Q: What does rev-vdW-DF2 give for a single Hf-for-Ti substitution 1.0 Å under the terminating Si plane of C54 TiSi$_{2}$(111) (indices refer to a cell with a < b < c) (remark: the clean surface is partly reconstructed)?
A: The shortest Hf–Ti distance is 3.14 angstrom.